DFT results

Within DFT (PBEsol), TbPtC₂ [No. 38] (under uniaxial strain of -1% in the [100] direction) (remark: doubtful) is found to have a DOS within ~0.2 eV of EF of 1.889 states/eV per atom.